[PBE] Ca2GaSn (space group Amm2), neutral V_Ga, 28-atom cell, from the pure elements (remark: doubtful: it includes the strain energy of another functional's geometry): E_f = 1.31 eV
[PET-OMat-S (machine-learned potential)] In3AlN4 (space group P3m1), neutral In vacancy (site 1 of 3), 32-atom cell, from the pure elements: E_f = 5.79 eV
[PBE] Bi2FeAlO6 (space group R3), neutral V_O (3-fold site), 30-atom cell, from the pure elements: E_f = 3.23 eV
[r2SCAN] Ge3Si3N8 (space group R-3m), neutral Si_Ge, 28-atom cell, from the pure elements (remark: doubtful: it includes the strain energy of another functional's geometry): E_f = -2.45 eV
[r2SCAN] GaAl2N3 (space group Cm), neutral V_N (site 3 of 6), 36-atom cell, from the pure elements: E_f = 5.92 eV
[MACE-MPA-0 (machine-learned potential)] GeBi2Te4, neutral Ge_Te (next to 6 Bi) in a sheet, under +3% of biaxial strain in its plane, 28-atom cell, from the pure elements: E_f = 1.63 eV
[PBEsol] α-Ga4GeO8 (space group C2/m), neutral O vacancy (next to 2 Ga and 1 Ge), 26-atom cell, from the pure elements (remark: doubtful: it includes the strain energy of another functional's geometry): E_f = 4.46 eV
[r2SCAN] Cd2SSe (space group P4/mmm), neutral V_Cd (next to 2 S and 4 Se), 32-atom cell, from the pure elements: E_f = 2.72 eV
[r2SCAN] KSn2Cl5 (space group Fmmm), neutral Li interstitial, 32-atom cell, from the pure elements (remark: doubtful: it includes the strain energy of another functional's geometry): E_f = -1.08 eV
[r2SCAN] TiTaCN (space group R3m), neutral V_N, 28-atom cell, from the pure elements: E_f = 2.36 eV
[PBE] HfZr3O8 (space group Amm2), neutral Hf_Zr (site 2 of 2), 24-atom cell, from the pure elements (remark: doubtful): E_f = -0.27 eV
[PBEsol] beta-Si3N4 (space group P63/m), neutral V_N (site 1 of 2), 28-atom cell, N-rich: E_f = 5.48 eV
[PBE] Ge2STe (space group Cm), neutral V_Te, 36-atom cell, from the pure elements (remark: doubtful): E_f = 2.04 eV
[PBEsol] SbFeO3 (space group R3c), neutral V_O, 30-atom cell, from the pure elements: E_f = 3.42 eV
[LDA] Sn2Si3C4Ge (space group P3m1), neutral Ge-on-C antisite (next to 1 Si), 40-atom cell, from the pure elements (remark: doubtful: it includes the strain energy of another functional's geometry): E_f = 2.19 eV
[r2SCAN] spinel FeCr2S4 (space group Fd-3m), neutral V_Cr, 28-atom cell, from the pure elements: E_f = 3.27 eV